| crystal | symmetry | system | expt. | theory | remark | result |
|---|---|---|---|---|---|---|
| GaP (gallium phosphide) | - | - | band gap 2.24 eV (p-type) | PBEsol0 | - | theoretical band gap 2.9 eV |
| CuAgPdSn | Pm, monoclinic | superlattice, 1/1 stacking | - | PET-OMat-S (machine-learned potential) | - | elastic Debye temperature 193.8 K |
| Ti2PdZn | P4/mmm | - | - | DFT (PBE) | - | density of states within about 0.4 eV of the Fermi level 1.096 states/eV per atom |
| ordered NbSTe0.5Se0.5 | R3m, rhombohedral | superlattice, 2/2 stacking | - | PBE+D3(BJ) | - | volume 21 Å³/atom |
| InSe (indium monoselenide) | - | 2D sheet, untwisted bilayer, Se facing a hollow of the other layer | - | PBE+D3(BJ) | - | ionization energy 5.6 eV |
| AsSbSe2Te | - | sheet | - | PET-MAD-S 1.6+D3(BJ) (machine-learned potential) | - | energy of formation 0.0 eV/atom |
| Pt3Se4Te2 | - | 2D sheet, 2L, parallel, top-layer Se over bottom-layer Pt | - | DFT-LDA | doubtful | work function 5.5 eV |
| ordered AlSe0.5S0.5 | - | 2D sheet, 2L, parallel, top-layer Se over bottom-layer Al | - | HSEsol | - | electron affinity 4.0 eV |
| Si2TeS3 | C2 | - | - | GLLB-SC | - | mean electron mass 0.56 m_e |
| Ga2NP | P3m1, trigonal | - | - | r2SCAN meta-GGA | - | theoretical band gap 0.0 eV |
| ordered LiBr0.5Cl0.5 | R-3m, rhombohedral | superlattice, 4/4 stacking | - | r2SCAN meta-GGA | - | volume 19 Å³/atom |
| In2Ga2SbAs3 | R3m | - | - | DFT (PBE) | - | lattice constant a 4.300 Å; lattice constant c 42.45 Å; density 5.243 g/cm³; mean distance to the nearest neighbour 2.594 Å; mean distance from In to its 4 nearest neighbours 2.702 Å |
| cubic Laves phase CaIr2 | - | - | - | optB88-vdW | - | density of states within about 0.4 eV of the Fermi level 0.879 states/eV per atom |
| CdSnNP | P3m1 | - | - | PET-OMat-S (machine-learned potential) | - | elastic constant C11 73.76 GPa; elastic constant C12 74.86 GPa; elastic constant C13 56.08 GPa; elastic constant C33 127.6 GPa; elastic constant C44 20.80 GPa; highest zone-centre vibration of the computed cell 403.2 cm⁻¹ |
| ordered In0.5Ga0.5P0.5As0.5 | Pm, monoclinic | superlattice, 1/1 stacking | - | DFT (PBE) | - | density 4.822 g/cm³; mean distance to the nearest neighbour 2.478 Å; lattice constant a 5.871 Å; lattice constant b 4.125 Å; lattice constant c 8.260 Å; β of the conventional cell 90.01 ° |
| SnZnTe2 | - | 2D sheet | - | PBEsol+D3 | doubtful | electron affinity 4.7 eV |